formula & space group & case & functional & result \\
\hline
Ga$_4$PAsBi$_2$ & Cm, No. 8 & - & r²SCAN & density 6.285 g/cm³; average nearest-neighbor distance 2.487 angstrom; lattice constant a 14.05 angstrom; b lattice parameter 4.206 angstrom; cell length c 7.288 angstrom; lattice parameter β (conventional cell) 99.97 deg \\
Ga$_2$AlInN$_2$As$_2$ & P3m1, No. 156 & 1 + 1 superlattice & WC & volume per atom 18 Å³/atom \\